{"formula": "Li31Mg7Mn6N26", "sg": "P1", "xc": "r²SCANh", "remark": "the magnetic order is undecided", "largest atomic moment [μB]": 1.58, "magnetisation [T]": 0.15, "lead of parallel spins over the best other order [meV per magnetic atom]": 1}
{"formula": "Co2Zn2Al", "sg": "I4/mmm", "xc": "r²SCAN+rVV10", "largest atomic moment [μB]": 0.82, "magnetisation [T]": 0.00, "size of the spin polarisation at Fermi level [%]": 0.00, "lead of parallel spins over the best other order [meV per magnetic atom]": -12}
{"formula": "Ge2SiP4", "sg": "Pnnm", "xc": "r²SCAN+rVV10", "net magnetic moment [μB per atom]": 0.00}
{"formula": "Li2TaO3", "sg": "Pc, No. 7", "xc": "r2SCAN meta-GGA", "density [g/cm³]": 7.21, "energy above competing phases [meV/atom]": 18, "cohesive energy [eV/atom]": 5.92}
{"formula": "CoZn2Si", "sg": "P4_2/mnm, No. 136", "xc": "r2SCAN meta-GGA", "net magnetic moment [μB per atom]": 0.00}
{"formula": "YMgFeCoGe2", "sg": "P-4m2, No. 115", "xc": "r2SCAN meta-GGA", "largest atomic moment [μB]": 2.84, "magnetisation [T]": 0.00, "size of the spin polarisation at Fermi level [%]": 0.00, "lead of parallel spins over the best other order [meV per magnetic atom]": -10}
{"formula": "HgGa2S2", "sg": "R-3m, No. 166", "xc": "r²SCAN+rVV10", "density [g/cm³]": 5.87, "energy above competing phases [meV/atom]": 12, "cohesive energy [eV/atom]": 3.20}
{"formula": "Li8Mn3Si4O15", "sg": "C2, No. 5", "xc": "r²SCAN+U", "density [g/cm³]": 3.09, "energy above competing phases [meV/atom]": 21}